| crystal | space group | method | compression modulus [GPa] |
|---|---|---|---|
| ordered In0.8Ga0.2Sb0.4As0.6 | Cm | MACE-MPA-0+D3(BJ) (machine-learned potential) | 51 |
| HfZrN2 | Pmmn | PET-OMAD-S (machine-learned potential) | 235 |
| SrPd2PAs | P4mm | DFT-PBE | 71 |
| In4P3As | Cm | DFT-PBEsol | 65 |